Simulation summary

Crystal & Space group & Method & Remark & Excess enthalpy over a mechanical mixture of C2 YInSc₂Al₂N₆ and C2 YInSc₂Ga₂N₆ [meV per atom] \\
\hline
monoclinic Y₂In₂Sc₄AlGa₃N₁₂ & C2 & PBEsol & doubtful: it includes the strain energy of another functional's geometry & -1.829 \\